Compound  Space group  Case  Functional  Substitution energy E_sub [eV]
Mn3Co4Pt  P-4m2  ruthenium replacing cobalt (site 2 of 3), 1-in-16 replacement  SevenNet-l3i5 (machine-learned potential)  0.46